cubic elemental silver (space group Fm-3m, #225), +0.75% biaxial strain in the (111) plane by EAM (force field) → E_strained − E_unstrained 1.135 meV atom⁻¹, mean in-plane normal stress in the tension-positive convention 1.390 GPa
monoclinic C2HgN2Se2 (space group P21/c, #14), -2% uniaxial strain along [010] by r2SCAN+D3(BJ) → E_strained − E_unstrained 0.350 meV atom⁻¹, applied uniaxial stress (σ > 0 for tension) -0.273 GPa